Formula & Space group & System & Functional & Remark & Result \\
\hline
Mn₃Si & Pm3̄n, cubic & - & DFT-PBEsol & - & bulk elastic modulus 271 GPa \\
Ni₂CuGa & P4/mmm, tetragonal & sheared by +4.5% between the [110] and [001] axes & DFT-HSE06 & without LO-TO splitting & ω_max(Γ) 283 1/cm \\
Pd₂Zn₃ & R3̄m, rhombohedral & - & WC & - & electronic DOS in a window of about ±0.2 eV centered on the Fermi energy 0.196 states/eV per atom \\
NbPdPt & I4mm, tetragonal & - & SCAN+rVV10 & - & electronic DOS in a window of about ±0.2 eV centered on the Fermi energy 0.436 states/eV per atom; ⟨vF⟩ 4.772 10⁵ m/s \\
TaVSi₂Sb₂ & P4mm, tetragonal & - & WC & - & electronic DOS in a window of about ±0.2 eV centered on the Fermi energy 0.258 states/eV per atom \\
Pt₆AuMn & Fm3̄m, cubic & - & PET-OMat-S (machine-learned potential) & not the ground state & aggregate compressional wave velocity VP 3.570 km s⁻¹; S-wave velocity of the polycrystalline material 1.560 km s⁻¹; Debye characteristic temperature from elastic data 209.5 K \\
CaMgIn₂ & Fm3̄m, cubic & - & r2SCAN+D3(BJ) & - & E_form -0.40 eV/atom \\
W₅Mo₄ & I4/mmm, tetragonal & at 5 GPa & DFT-PBEsol & - & computed band gap 0.00 eV \\
ScSn3C3N & Pm & - & SevenNet-0 (machine-learned potential) & - & shear modulus (VRH average) 58.27 GPa; Hill-averaged Young's modulus 153.7 GPa; Poisson's ratio (Hill) 0.319; aggregate compressional wave velocity VP 6.094 km s⁻¹; S-wave velocity of the polycrystalline material 3.143 km s⁻¹; Debye characteristic temperature from elastic data 416.9 K \\
NaGaSTe & Cc, monoclinic & same cell size and shape as AgGaSTe & DFT-PBEsol & without LO-TO splitting & ω_max(Γ) 352 1/cm \\
Ta₂BP & P6₃/mmc, hexagonal & - & DFT-HSE06 & without LO-TO splitting & ω_max(Γ) 674 1/cm \\
W₄S₃Se₅ & P3m1, trigonal & (0001) biaxial strain, ε = +2.4% & GFN1-xTB (tight binding) & - & lowest Γ-point phonon frequency excluding acoustic modes (imaginary reported as negative) 14.73 1/cm \\